Calculated properties

SnAuLaTe$_{3}$ [P2$_{1}$/m]
functional: r²SCAN+rVV10
V$_{zz}$(Au): 4.10 ×10²¹ V/m²
electric field gradient asymmetry η at the gold nucleus: 0.87